Computed values

Formula & Space group & Theory & Result \\
\hline
trigonal RbCr(SeO4)2 & P-3 & r²SCAN & EFG tensor eigenvalue Vzz for Rb 4.56 ×10²¹ V/m²; EFG asymmetry parameter η at the Rb site 0.00; magnitude of CQ(Rb) 14.7 MHz; highest-frequency Rb NQR line 7.35 MHz; EFG tensor eigenvalue Vzz for Cr -1.16 ×10²¹ V/m²; EFG asymmetry parameter η at the Cr site 0.03 \\
tetragonal Mg-Ag-Au compound Mg2AgAu2 & P4/mbm & r²SCAN & EFG tensor eigenvalue Vzz for Mg 1.44 ×10²¹ V/m²; EFG asymmetry parameter η at the Mg site 0.24; magnitude of CQ(Mg) 6.92 MHz; highest-frequency Mg NQR line 2.05 MHz; EFG tensor eigenvalue Vzz for Ag 8.04 ×10²¹ V/m²; EFG asymmetry parameter η at the Ag site 0.00 \\
Ti2CrAu & P4/mmm & r²SCAN & EFG tensor eigenvalue Vzz for Ti 1.01 ×10²¹ V/m²; EFG asymmetry parameter η at the Ti site 0.00; magnitude of CQ(Ti) 6.03 MHz; highest-frequency Ti NQR line 1.29 MHz; EFG tensor eigenvalue Vzz for Cr 4.38 ×10²¹ V/m²; EFG asymmetry parameter η at the Cr site 0.00 \\
FrBiHgTe3 & Cmcm & r2SCAN+rVV10 & EFG tensor eigenvalue Vzz for Fr 9.57 ×10²¹ V/m²; EFG asymmetry parameter η at the Fr site 0.02; EFG tensor eigenvalue Vzz for Bi 12.6 ×10²¹ V/m²; EFG asymmetry parameter η at the Bi site 0.17; magnitude of CQ(Bi) 129 MHz; highest-frequency Bi NQR line 21.4 MHz \\
orthorhombic K2PdICl3 & Amm2 & r2SCAN+rVV10 & EFG tensor eigenvalue Vzz for K 0.71 ×10²¹ V/m²; EFG asymmetry parameter η at the K site 0.60; magnitude of CQ(K) 1.04 MHz; highest-frequency K NQR line 0.550 MHz; EFG tensor eigenvalue Vzz for I 66.3 ×10²¹ V/m²; EFG asymmetry parameter η at the I site 0.02 \\
cubic Fr2Pb2S3 (francium lead sulfide) & I213 & r2SCAN+rVV10 & EFG tensor eigenvalue Vzz for Fr 11.2 ×10²¹ V/m²; EFG asymmetry parameter η at the Fr site 0.00; EFG tensor eigenvalue Vzz for Pb -13.5 ×10²¹ V/m²; EFG asymmetry parameter η at the Pb site 0.00; EFG tensor eigenvalue Vzz for S 12.6 ×10²¹ V/m²; EFG asymmetry parameter η at the S site 0.22 \\
triclinic C15H10N2OS & P-1 & r2SCAN+rVV10 & EFG tensor eigenvalue Vzz for O 17.2 ×10²¹ V/m²; EFG asymmetry parameter η at the O site 0.66; magnitude of CQ(O) 10.6 MHz; highest-frequency O NQR line 2.98 MHz; EFG tensor eigenvalue Vzz for S 16.5 ×10²¹ V/m²; EFG asymmetry parameter η at the S site 0.64 \\
tetragonal CaSnSb (calcium tin antimonide) & P4/nmm & r2SCAN+rVV10 & EFG tensor eigenvalue Vzz for Ca 3.47 ×10²¹ V/m²; EFG asymmetry parameter η at the Ca site 0.00; magnitude of CQ(Ca) 3.42 MHz; highest-frequency Ca NQR line 0.733 MHz; EFG tensor eigenvalue Vzz for Sn -13.6 ×10²¹ V/m²; EFG asymmetry parameter η at the Sn site 0.00 \\
BaSb2Se4 & Cmcm & r2SCAN+rVV10 & EFG tensor eigenvalue Vzz for Ba 6.53 ×10²¹ V/m²; EFG asymmetry parameter η at the Ba site 0.25; magnitude of CQ(Ba) 37.3 MHz; highest-frequency Ba NQR line 18.8 MHz; EFG tensor eigenvalue Vzz for Sb -5.35 ×10²¹ V/m²; EFG asymmetry parameter η at the Sb site 0.34 \\
tetragonal Sr2YCu2CrO8 & P4/mmm & r2SCAN+U & EFG tensor eigenvalue Vzz for Sr -1.05 ×10²¹ V/m²; EFG asymmetry parameter η at the Sr site 0.00; magnitude of CQ(Sr) 7.78 MHz; highest-frequency Sr NQR line 1.30 MHz; EFG tensor eigenvalue Vzz for Y -1.90 ×10²¹ V/m²; EFG asymmetry parameter η at the Y site 0.00 \\
C8H19NO8 & P-1 & r2SCAN+rVV10 & EFG tensor eigenvalue Vzz for N 2.54 ×10²¹ V/m²; EFG asymmetry parameter η at the N site 0.78; magnitude of CQ(N) 1.25 MHz; highest-frequency N NQR line 1.18 MHz \\
Zr4CSb2N & P-3m1 & r²SCAN & EFG tensor eigenvalue Vzz for N -0.49 ×10²¹ V/m²; EFG asymmetry parameter η at the N site 0.00; magnitude of CQ(N) 0.242 MHz; highest-frequency N NQR line 0.182 MHz \\